Formula	Space group	Method	Result
tetragonal SrAg12	I4/mmm, tetragonal	r2SCAN meta-GGA	closest Ag–Ag contact distance 2.75 Å; closest Sr–Ag contact distance 3.39 Å
orthorhombic Zr11Ir4Zn9	Cmmm, orthorhombic	r2SCAN meta-GGA	Zr 4d partial density of states at the Fermi level per eV per Zr atom 0.67; Ir 5d partial density of states at the Fermi level per eV per Ir atom 0.27; Zn 3d partial density of states at the Fermi level per eV per Zn atom 0.010
Zr4GeSb	P4/mcc	r2SCAN meta-GGA	number of 4d electrons per zirconium atom in filled states 3.1; DOS-weighted average of E − E_F over occupied Zr 4d states -1.66 eV; number of 4s electrons per germanium atom in filled states 1.3; DOS-weighted average of E − E_F over occupied Ge 4s states -9.12 eV; number of 4p electrons per germanium atom in filled states 3.0; DOS-weighted average of E − E_F over occupied Ge 4p states -3.09 eV
rhombohedral ScCuAu4Al2	R-3m, rhombohedral	r2SCAN meta-GGA	average net Bader charge per Sc atom 1.67 e; average net Bader charge per Cu atom 0.33 e; average net Bader charge per Au atom -1.38 e; average net Bader charge per Al atom 1.76 e
La2Ni3InSi4	P-4m2	r2SCAN meta-GGA	compression modulus 118 GPa
LaAg2Zn10	Fmmm	r2SCAN meta-GGA	ε′(633 nm) -14; optical dielectric constant (imaginary part, 633 nm) 29
NaBePO4	I-4	r2SCAN meta-GGA	conduction-band effective mass 0.55 m_e
cubic BaSrZnGa	F-43m, cubic	r2SCAN meta-GGA	ε′(633 nm) -7.2; optical dielectric constant (imaginary part, 633 nm) 17